formula & symmetry & case & method & result & expt. \\
\hline
Rb2Au3In (100) surface & Pmma & - & DFT (r2SCAN) & surface formation energy 0.43 J m⁻² & - \\
TiRuO4 & P21/c & - & DFT (r2SCAN) & volumetric mass density 5.60 g/cm³; ΔE vs. competing phases 42 meV per atom; crystal binding energy relative to isolated atoms 5.94 eV per atom & - \\
Fe3Sc5O12 & P31m & - & DFT (r2SCAN) & magnetization M 0.00 μB/atom & - \\
Cu3HgS8 & C2/m & (001) surface & r2SCAN+rVV10 & surface formation energy 0.47 J m⁻² & - \\
Fe3VS4 & Cc & - & hybrid DFT (HSE06) & theoretical energy band gap 1.67 eV & - \\
Co2Pd & P-3m1 & - & DFT (r2SCAN) & enthalpy of formation 0.10 eV per atom & - \\
ZnMnF4 & I41md & - & r2SCAN+U & cell volume per atom 12.3 Å^3/atom & - \\
Sc6MnNi & Pnma & - & DFT (r2SCAN) & magnetization M 0.00 μB/atom & - \\
TiP2S6 & Fdd2 & - & DFT (r2SCAN) & bulk modulus K 14 GPa & - \\
Ga2MoO6 & P42/mnm & - & DFT (r2SCAN) & volumetric mass density 5.93 g/cm³; ΔE vs. competing phases 72 meV per atom; crystal binding energy relative to isolated atoms 5.16 eV per atom & - \\
YVO4 & I41/amd & - & r2SCAN+rVV10 & magnetization M 0.00 μB/atom & - \\
CoTcO3 & R-3 & - & DFT (r2SCAN) & maximum local moment m_max 2.45 μ_B; saturation magnetization 0.00 T; energetic preference for ferromagnetism over the lowest-lying alternative ordering -195.1 meV per magnetic atom & - \\
Nb3InBi & P-6m2 & - & r2SCAN+rVV10 & volumetric mass density 8.99 g/cm³; ΔE vs. competing phases 219 meV per atom; crystal binding energy relative to isolated atoms 4.98 eV per atom; density of states at the Fermi level 0.82 per eV per atom & - \\
NbPdS3 & P2/m & - & r2SCAN+rVV10 & volumetric mass density 5.16 g/cm³; ΔE vs. competing phases 61 meV per atom; crystal binding energy relative to isolated atoms 4.96 eV per atom; density of states at the Fermi level 0.34 per eV per atom & - \\
KBaHgSb (100) surface & P4/nmm & - & DFT (r2SCAN) & surface formation energy 0.38 J m⁻² & - \\
Ba2MgIrO6 & Fm-3m & - & DFT (r2SCAN) & cell volume per atom 13.2 Å^3/atom & - \\
cadmium telluride & R-3 & - & r2SCAN+rVV10 & enthalpy of formation -0.41 eV per atom & CdTe (F-43m): formation enthalpy = -92.5 kJ/mol (single crystal, 298 K) \\
nickel selenite & Pnma & - & r2SCAN+U & shear modulus G 65 GPa; Young's modulus (Y) 165 GPa & - \\
Ba5Ru2O10 & P63/mmc & - & DFT (r2SCAN) & energy gain of the most stable altermagnetic configuration over the lowest non-altermagnetic one -8.0 meV per magnetic atom & - \\
Mo20O49 & P1 & - & r2SCAN+U & enthalpy of formation -1.96 eV per atom & - \\
B28C3 & P1 & - & hybrid DFT (HSE06) & theoretical energy band gap 2.16 eV & - \\
Na3Os5Pb2 & P-3 & - & DFT (r2SCAN) & volumetric mass density 10.01 g/cm³; ΔE vs. competing phases 203 meV per atom; crystal binding energy relative to isolated atoms 4.87 eV per atom; density of states at the Fermi level 0.64 per eV per atom & - \\
ZrAsF & P2 & - & r2SCAN+rVV10 & cell volume per atom 16.9 Å^3/atom & - \\
Sc2Cr3Ge4 & Pnma & - & DFT (PBEsol) & magnetization M 0.00 μB/atom & - \\